(000-1) surface of 4H-SiC with H adsorbed on the remaining sites, reaction H(g) + NH2* → NH* + H2(g) (abstraction by a radical) at a surface C atom, an adjacent C capped with H, A_cell = 0.98 nm² by HSE06-D3(BJ)//r2SCAN+rVV10 with a ωB97M-V cluster correction (remark: not checked against measurements) → pre-reaction adsorption energy (negative = energetically favorable) 0.11 eV, overall reaction energy ΔE (isolated reactants → isolated products) -0.44 eV, pre-desorption reaction energy E_rxn (vs. separated reactants) -0.52 eV, energy cost of releasing the product molecule from the surface into the gas phase 0.08 eV
low-cristobalite SiO2(101) with 4.9 single silanol groups per square nanometre, reaction O-AlMe(OiPr)* + H → O-AlMe* + iPrOH (ligand's removal by a hydrogen atom; following O-H* + AlMe2(OiPr) → O-AlMe(OiPr)* + CH4; the grafted Al is bonded to one O and one OH of the surface), 1.63 nm² slab cell by HSE06-D3(BJ)//r2SCAN+rVV10 (remark: not checked against measurements) → ΔE_ads before reaction (negative if bound) -0.02 eV, reaction energy ΔE, separated reactants → separated products 0.99 eV, pre-desorption reaction energy, from separated reactants to adsorbed products 0.31 eV, E_des (product) 0.68 eV
Si(111) with a monolayer of H (one on each outermost Si atom), etch step (*Si)3Si(NH2) + H2O(g) → (*Si)2Si(NH2)(OH) + *SiH (H2O breaking the Si-Si back bond), periodic slab with a lateral area of 1.15 nm² by rev-vdW-DF2//r2SCAN+rVV10 (remark: not checked against measurements) → energy of adsorption before reaction (negative = favourable) -0.27 eV, ΔE (separated reactants → product) 0.06 eV
AlAs(110) clean surface, reaction AsH2C(CH3)3(g) → AsHC(CH3)3* + H* (dissociative adsorption; AsHC(CH3)3 goes to the Al atom and H to the As atom) at two bonded surface atoms (bare Al and bare As), 1.36 nm² slab cell by r2SCAN+rVV10 (remark: not checked against measurements) → ΔE_ads before reaction (negative if bound) -1.17 eV, reaction energy ΔE, separated reactants → product -0.81 eV
hydroxylated α-Al2O3(0001) surface (15.3 bridging OH/nm²), etch step *Al + *OH + HCl(g) → *Al-Cl + H2O(g) (HCl turning OH into H2O), lateral cell area of 1.37 nm² by rev-vdW-DF2//r2SCAN+rVV10 (remark: not checked against measurements) → adsorption energy of the reactant in the initial state, negative when bound -0.45 eV, overall reaction energy, separated reactants to separated products 0.32 eV
clean 2×1 Si(001) with all top-layer sites occupied by germanium, reaction SiH2Cl2(g) → SiHCl2* + H* (dissociative adsorption) at the two atoms of one dimer (bare Ge and bare Ge), 2.36 nm² slab cell by HSE06-D3(BJ)//r2SCAN+rVV10 (remark: not checked against measurements) → ΔE_ads before reaction (negative if bound) -0.62 eV, reaction energy ΔE, separated reactants → product -1.97 eV
β-Si3N4 (0001) slab with 6.0 surface NH2 and 6.0 surface NH per square nanometer, etch step (*N)2SiF2 + H(g) → (*N)SiF2• + *NH (H• breaking the Si-N back bond, from the N side; once the site has reacted with 1 HF; the site also has a dative bond to *NH2), lateral cell area of 1.50 nm² by rev-vdW-DF2//r2SCAN+rVV10 (remark: not checked against measurements) → adsorption energy of the reactant in the initial state, negative when bound -0.10 eV, reaction energy from the separated reactants to the product, at the best site found -0.60 eV
Cl/Ge(001)-(2×1), Cl-covered everywhere but the reaction site, reaction Ge2H6(g) → GeH3* + GeH3* (dissociative adsorption) at the two atoms of one dimer (bare Ge and bare Ge), 2.56 nm² slab cell by rev-vdW-DF2//r2SCAN+rVV10 (remark: not checked against measurements) → ΔE_ads before reaction (negative if bound) -0.77 eV, reaction energy ΔE, separated reactants → product -1.81 eV
amorphous Si2N2O surface with 1.7 NH2/nm², 3.4 OH/nm² and 3.4 NH/nm², etch step (*NH)2(*O)Si(OH) + HCl(g) → (*NH)(*O)SiCl(OH) + *NH2 (HCl breaking the Si-N back bond), at the silicon atom that originally has 1.62 and 1.66 Å Si-O bonds and 1.70 and 1.73 Å Si-N bonds, losing the 1.73 Å bond, 1.18 nm² per cell by rev-vdW-DF2//r2SCAN+rVV10 (remark: not checked against measurements; a proton is already shared or passed in the adsorbed state; one patch of a glass that a learned potential made; one site of one small amorphous model; the surface is metastable, as it has a lower form) → energy of adsorption before reaction (negative = favourable) -0.78 eV
bare (10-10) surface of GaN, etch step CH2F2(g) → CH2F (on 1 N) + F (on 1 Ga) (CH2F2 breaking its C-F bond), periodic slab with a lateral area of 0.99 nm² by r2SCAN+rVV10 (remark: not checked against measurements) → energy of adsorption before reaction (negative = favourable) -0.72 eV, ΔE (separated reactants → product) -2.71 eV